DFT results

Q: What does GFN1-xTB (tight binding) give for Ge3Si7 (Cm, No. 8) (+1.2% uniaxial strain along [100])?
A: The computed band gap Eg is 0.30 eV.
Experiment gives Si0.70Ge0.30 (alloy, amorphous) an optical gap of 1.5 eV (film, hydrogenated amorphous alloy).

Q: What does GGA-PBE give for Ga2CoMn (I4/mmm, No. 139)?
A: The computed band gap Eg is 0.00 eV.

Task: estimate the HSE06@PBE result for Hf2ZrS6 (C2/m) (+3% biaxial strain in the (001) plane).
Answer: computed band gap Eg 1.87 eV

Q: What does HSE06@PBE give for SnRbCsBr2Cl4 (I-4m2, No. 119) (+1.5% shear strain between [100] and [001])?
A: The computed band gap Eg is 3.18 eV.

Task: estimate the HSE06 hybrid DFT result for SrPbTi2O6 (P4/mmm) (-2% biaxial strain in the (001) plane).
Answer: computed band gap Eg 3.07 eV
Experimentally, Pb0.5Sr0.5TiO3 (alloy) has an optical gap of 3.55 eV (film).

Task: estimate the GW (G₀W₀@PBE) result for Bi2O2Se (I4/mmm, No. 139) (-2.4% uniaxial strain along [001], other dimensions held).
Answer: computed band gap Eg 1.05 eV

Q: What does GGA-PBEsol give for PbMnO3 (R3c, No. 161) (remark: not the ground state)?
A: The computed band gap Eg is 0.00 eV.

Task: estimate the GFN1-xTB (tight binding) result for graphite (C) (P6_3/mmc, No. 194) (-1% biaxial strain in the (0001) plane).
Answer: computed band gap Eg 0.00 eV
When unstrained C (graphite, P63/mmc) is measured, the band gap is 0.0 eV (0 K).

Q: What does HSE06@PBE give for GaInSeTe (Cm, No. 8) (-0.75% biaxial strain in the (100) plane)?
A: The computed band gap Eg is 0.83 eV.

Task: estimate the DFT-LDA result for NiPtCo (Imm2, No. 44) (+1% biaxial strain in the (001) plane).
Answer: computed band gap Eg 0.00 eV

Task: estimate the HSE06 hybrid DFT result for Ti2LaKO6 (P4/mmm, No. 123).
Answer: computed band gap Eg 3.30 eV

Task: estimate the HSE06@PBE result for SiC (P3m1, No. 156) (at 1.5 GPa).
Answer: computed band gap Eg 2.66 eV
When SiC (6H, P63mc) at ambient pressure is measured, the band gap is 3.0 eV (indirect).

Q: What does GGA-PBE give for Zr2CaPbO6 (P4/mmm, No. 123)?
A: The computed band gap Eg is 2.85 eV.

Task: estimate the HSE06@PBE result for a nanosheet of MoWS4 (-1% uniaxial strain in its plane, at right angles to a shortest lattice vector).
Answer: computed band gap Eg 2.30 eV

Q: What does GGA-PBE give for AlGa2InO6 (R3, No. 146) (+1.5% biaxial strain in the (0001) plane, other dimensions held)?
A: The computed band gap Eg is 2.13 eV.

Q: What does GGA-PBEsol give for Ga6Na3K (I4mm, No. 107)?
A: The computed band gap Eg is 0.00 eV.